Calculated properties

rev-vdW-DF2 gives the band of the torsion of OH bonded to Si (one mode per cell) at the reacting site after the step Hf-O-H* + ZnEt2 → Hf-O-ZnEt* + C2H6 (earlier: HfCl4 binds at O-H and loses Cl as HCl, then H2O replaces the grafted group's Cl with OH, releasing HCl (three times)) on (101)-oriented alpha-cristobalite SiO2 with 4.9 Q3 Si-OH surface sites per nm² (A_cell = 1.6 nm²) (remark: such values missed their lab check in r2SCAN+rVV10; the product may have lower forms) a harmonic vibrational frequency of 916 1/cm.